Sn3S5Se in P3m1, at 1 GPa / PBE+D3(BJ) / mean electron effective mass: 0.33 electron masses
Al3Ga2P3As2 in Cm, -4.5% biaxial strain in the (100) plane / PBE+D3 / mean electron effective mass: 0.34 electron masses
cesium lithium gallium chloride Cs2LiGaCl6 in P4/mmm / DFT (PBEsol) / mean electron effective mass: 0.63 electron masses
In3Al3AsSb5 in Pmm2 / r2SCAN meta-GGA (remark: doubtful) / mean electron effective mass: 0.07 electron masses
BTiN2Cl in I-4m2 / DFT (PBEsol) / mean electron effective mass: 1.52 electron masses
magnesium zinc oxide Mg3Zn4O7 in R3m, R3m order with 29% unlike pairs / DFT (PBEsol) / mean electron effective mass: 0.20 electron masses
lead tin oxide PbSnO2 in P4mm, +1% uniaxial strain along [110] / DFT-LDA / mean electron effective mass: 0.24 electron masses
Al8Se5S3 in Pm, +2.4% biaxial strain in the (001) plane, other dimensions held / PBE+D3 (remark: doubtful) / mean electron effective mass: 0.48 electron masses
strontium scandium tin oxide SrSc2SnO6 in R32 / r2SCAN meta-GGA / mean electron effective mass: 0.45 electron masses
copper silver chloride CuAgCl2 in P-4m2 / GFN1-xTB (tight binding) (remark: doubtful: it relaxed to a cell whose proportions differ from the given one's by over 8%) / mean electron effective mass: 0.69 electron masses
Ba2LaNbO6 in C2/m, +0.75% biaxial strain in the (010) plane / r2SCAN meta-GGA / mean electron effective mass: 0.82 electron masses
Ga3PAs2 in P63mc / LAK / mean electron effective mass: 0.19 electron masses
indium scandium nitride InScN2 in P4/mmm / r2SCAN meta-GGA / mean electron effective mass: 0.12 electron masses
hafnium zirconium oxide Hf2Zr3O10 in R-3m, -1.5% biaxial strain in the (11-20) plane / DFT (PBE) / mean electron effective mass: 0.87 electron masses
Ge2SSe in P21/m, +0.75% uniaxial strain along [010] / rev-vdW-DF2 / mean electron effective mass: 0.26 electron masses
yttrium aluminum nitride YAl3N4 in P3m1, on the lattice of ScAl3N4 / DFT (PBEsol) / mean electron effective mass: 0.35 electron masses